First-principles data

| compound | system | functional | nearest-neighbor distance from the molecule's H to surface Ti [Å] | maximum H–H bond extension Δr/r0 in the molecule on adsorption [%] | net molecular charge in the adsorbed state (Bader partitioning) [e] |
|---|---|---|---|---|---|
| clean TiN(100) | H2 adsorbed on a full inhibitor layer of methanethiol (bound by MeSH → CH3S* + ½ H2; 6.2 per nm²), 1.78 nm² supercell | r2SCAN+rVV10 | 2.14 | 3 | -0.02 |